DFT results

- InSb2Se [P-1]: HSE06 hybrid DFT calculated direct gap Eg^dir 1.12 eV
- Nd2YMgO5Cl [P21/c]: r²SCAN+rVV10 (remark: 4f levels left out) calculated E_gap 4.47 eV